r²SCAN run on cubic boron arsenide (space group F-43m, No. 216), beryllium interstitial at the B-core 30-degree Shockley partial, Burgers vector 1/6⟨112⟩, line along ⟨110⟩, glide plane (111), core structure: glide set, with its core atoms paired along the line, one defect per 13.5 Å of line finished: dNN(Be), bulk, q = +2 = 2.07 Å, Lowdin charge of Be, bulk defect in charge state +2 = 1.60 e
r²SCAN run on an extra Be atom in organosilicate glass (SiCOH) with two methyl groups to three Si, charge +1, mean over cells' lowest sites (remark: this method missed its lab check; the glass is a bond-switching model) finished: d_min(Be–X), X = any neighbouring atom = 1.46 Å